First-principles data

Task: estimate the r2SCAN result for Ni11Be9 [C2/m].
Answer: density 6.78 g/cm³, cohesive energy 4.66 eV/atom and states at Fermi level 0.373 per eV per atom

Task: estimate the HSE06 result for tetragonal K2TlPaTe4 (potassium thallium protactinium telluride) [I-42m].
Answer: calculated band gap 1.30 eV

Task: estimate the DD-r2SCANH with spin-orbit coupling result for Ba3CdNb2O9 [P-3m1].
Answer: calculated band gap 5.25 eV

Q: What does r2SCAN give for rhombohedral Fe3AsH [R-3m]?
A: The volume is 10.6 Å³ per atom.

Task: estimate the r2SCAN result for trigonal Ca2ScInSe5 (calcium scandium indium selenide) [P-3m1].
Answer: density 4.29 g/cm³, energy above competing phases 50 meV/atom and cohesive energy 4.30 eV/atom

Q: What does r2SCAN give for cubic CaCu3Ir4O12 (calcium copper iridium oxide) [Im-3]?
A: The energy of formation is -1.07 eV per atom.

Task: estimate the r2SCAN+rVV10 result for monoclinic Na2IrO4 (sodium iridium oxide) [C2/c].
Answer: energy of formation -1.29 eV per atom

Q: What does r2SCAN give for tetragonal BaMnSbF [P4/nmm]?
A: The shear modulus is 26 GPa and the Young's modulus is 66 GPa.